With mBEEF, we obtain for the (110) Y3Co2Zn surface (P4/mmm) (film 4.7 angstroms in thickness) (remark: doubtful) a vacuum work function of 2.91 eV.
Calculations on the (001) Ca3FeN3 surface (Cmcm) (film 12.4 angstroms in thickness) with r2SCAN yield a maximum site-projected spin moment of 2.315 μB.
With GAM, we obtain for Si_Pt in L10 NiPt (1 out of 16) (remark: doubtful: it includes the strain energy of another functional's geometry) an energy of substitution of -2.08 eV.
Calculations on a sheet of Pt2Se3Te (Pm) (2 layers) with rVV10 (remark: doubtful) yield a vacuum work function of 4.53 eV.
Calculations on the (110) Ta4Nb5Rh surface (P4/mmm) (film 9.2 angstroms in thickness) with r2SCAN yield an avg. NN distance r_NN of 2.728 Å, a film thickness measured between the outermost atomic centers of 6.885 Å and a minimum nearest-neighbour distance of 2.584 Å.
With HSE06, we obtain for the (100) Au3In4Sb2 surface (Immm) (film 9.3 angstroms in thickness) a D(E) averaged from about 0.2 eV below to about 0.2 eV above E_F of 0.283 states/eV per atom.
Calculations on Ca2BiSbO6 (R3) with r2SCAN0 yield a computed maximum gap around the Fermi energy of 4.662 eV and a computed highest occupied to lowest unoccupied eigenvalue gap of 4.662 eV.
With r2SCAN, we obtain for Ga_Mn^0 in MnPd3Ga2 (P4/mmm) (24-atom supercell) a D(E) averaged from about 0.4 eV below to about 0.4 eV above E_F of 0.391 states/eV per atom, a spin polarization around the Fermi energy of -7.36 %, a total spin magnetic moment of the cell of 13.46 μB and a maximum site-projected spin moment of 4.308 μB.
Calculations on Se_Ag (site 2 of 2) in silver thioarsenate (Ag3AsS4) (Pmn21) (1 out of 12) with PBEsol yield an energy of substitution of 1.24 eV.
With PBEsol, we obtain for the (001) K2Pd3Te4 surface (Fmmm) (film 6.7 angstroms in thickness) a surface formation energy of 0.09 J/m2.
Calculations on La2ScZn3Ga4 (C222) with PBEsol yield a D(E) averaged from about 0.4 eV below to about 0.4 eV above E_F of 0.459 states/eV per atom.
Calculations on the (001) NaO2Cl surface (C2/c) (film 11.4 angstroms in thickness) with r2SCAN+rVV10 yield an IP of 5.30 eV.
Calculations on a film, in (010) orientation, of Y2NiGe (around 8 Å in thickness, indices relative to the ordered structure's axes, outermost Ni exchanged for Fe) with r2SCAN yield a D(E) averaged from about 0.2 eV below to about 0.2 eV above E_F of 0.540 states/eV per atom, a spin polarization around the Fermi energy of -68.00 % and a maximum site-projected spin moment of 2.924 μB.
With SG4, we obtain for Sr5N2S2 (C2/m) a direction-averaged hole mass m_h (harmonic mean) of 2.063 m₀.
Calculations on Au_Li in ferroelectric lithium niobate (1 out of 8) with r2SCAN yield a cell parameter a of 5.209 Å, a length of lattice vector c of 13.93 Å, a mean dopant–neighbour distance over the 6 closest atoms of 2.551 Å and an atomic volume change ΔΩ/Ω_0 of 3.168 %.
With HSE12, we obtain for the (100) KLi2SbSe4 surface (I-42m) (film 7.0 angstroms in thickness) a computed energy band gap of 3.08 eV.
With r2SCAN+D3(BJ)-ATM, we obtain for Ba2LaRuS2O4 (I4/mmm) (remark: not the ground state; doubtful: it includes the strain energy of another functional's geometry) an enthalpy of mixing ΔH_mix from the Fm-3m end members Ba2LaRuO6 and Ba2LaRuS6 of 121.2 meV atom⁻¹.
Calculations on the (100) Cu2GaAsSe4 surface (I-42m) (film 11.4 angstroms in thickness) with r2SCAN yield a surface formation energy of 0.53 J/m2.
With r2SCAN, we obtain for the (110) surface of Sn3Se4 (C2/m) (11.5 Å film) (remark: doubtful: the gap is so narrow that the bands may be crossed or inverted) a computed energy band gap of 0.06 eV.
With r2SCAN+rVV10, we obtain for O_F (site 1 of 2) in MgMoF6 (C2/m) (1 out of 24) a total spin magnetic moment of the cell of 7 μB and a maximum site-projected spin moment of 1.259 μB.
Calculations on B_i^0 in TiAg2Cu3Al4 (Cm) (30-atom supercell) with HLE17 yield a D(E) averaged from about 0.4 eV below to about 0.4 eV above E_F of 0.486 states/eV per atom.
With SCAN, we obtain for La2Ir4InGa3 (P-4m2) a D(E) averaged from about 0.4 eV below to about 0.4 eV above E_F of 0.439 states/eV per atom.
With HSE06, we obtain for BaMgZn2Ga2 (P-3m1) a D(E) averaged from about 0.4 eV below to about 0.4 eV above E_F of 0.389 states/eV per atom.
Calculations on Ga_Al in γ-titanium aluminide (P4/mmm) (1 out of 16) with PBEsol yield an energy of substitution of -0.23 eV.